| crystal | space group | system | functional | remark | highest-frequency Γ mode without LO–TO splitting [1/cm] |
|---|---|---|---|---|---|
| RbLi2F3 | I4/mmm | - | PET-MAD-S 1.6 (machine-learned potential) | without LO-TO splitting | 465 |
| GaAl2BSb4 | Amm2 | - | DFT (r2SCAN) | without LO-TO splitting | 478 |
| Co5Li | P4/mmm | - | DFT (r2SCAN) | without LO-TO splitting | 397 |
| NaBrF2 | P6_3/mmc | uniaxially strained by -1.5% along [0001], zero transverse strain | DFT (PBEsol) | without LO-TO splitting | 528 |
| CsRbS2 | Pmc21 | - | DFT (PBEsol) | without LO-TO splitting | 457 |
| Ca2InSbO6 | C2/m | - | Hartree-Fock+SOC | without LO-TO splitting | 856 |
| 1T-NbSe2 | P-3m1 | -0.75% uniaxial strain along [1-100] | GFN1-xTB (tight binding) | without LO-TO splitting | 274 |
| tin selenide | P3m1 | -1.2% biaxial strain parallel to (0001) | DFT-LDA | doubtful: it relaxed to a cell whose proportions differ from the given one's by over 8%; without LO-TO splitting | 166 |